- elementary step SiH₂Cl₂* → SiH₂Cl* + Cl* on NbSi₂(101̄2) (Si termination) with CH₃ pre-adsorbed at 7.8 per nm², periodic surface cell of 1.53 square nanometres: rev-vdW-DF2 (remark: the surface itself rearranges; the layer rearranges into a higher form than its reference, and a lower one may exist; may include a further rebuilding of the surface) Cl-Si bond length in the transition state (breaking bond) 2.58 angstrom, rigid-slab imaginary frequency at the first-order saddle point, given as a positive number 34 cm⁻¹, net Bader charge of the adsorbate at the transition state -1.00 e, ZPE difference between transition state and initial state -0.06 eV